{"compound": "hydrogen interstitial close to the amorphous Hf0.5Zr0.5O2/amorphous SiO2 interface", "system": "0.1 Å inside a-Hf0.5Zr0.5O2 from interface 1, coordinated by 1 O (q = +1) or 1 Hf (q = -1)", "method": "HISS", "remark": "one site in one model; a metastable level in HSE06; its depth differs with its charge; the same calculation in HSE06 missed its lab check", "Fermi level above the amorphous Hf0.5Zr0.5O2 VBM at which charge states +1 and 0 have equal formation energy [eV]": 6.04}